{"compound": "Sc2Ni3CuSi4", "space_group": "No. 115", "method": "DFT (r2SCAN)", "interband ε2 (0.5 eV)": 40, "interband ε2 (0.75 eV)": 28, "interband ε2 (1 eV)": 30, "interband ε2 (1.25 eV)": 20, "interband ε2 (1.5 eV)": 12, "interband ε2 (2 eV)": 12}
{"compound": "LaCuAl", "space_group": "No. 189", "method": "DFT (r2SCAN)", "interband ε2 (3 eV)": 11, "interband ε2 (5 eV)": 8.7}
{"compound": "LaAg4Zn2", "space_group": "I4/mmm", "method": "DFT (r2SCAN)", "interband ε2 (0.5 eV)": 65, "interband ε2 (0.75 eV)": 41, "interband ε2 (1 eV)": 34, "interband ε2 (1.25 eV)": 28, "interband ε2 (1.5 eV)": 26, "interband ε2 (2 eV)": 22}
{"compound": "CuSn4S8", "space_group": "No. 216", "method": "DFT (r2SCAN)", "interband ε2 (3 eV)": 3.5, "interband ε2 (5 eV)": 10}